According to TM, an Y₄AuAl₃(110) slab (P4/mmm) (5.0 Å film) has a computed band gap of 0.00 eV.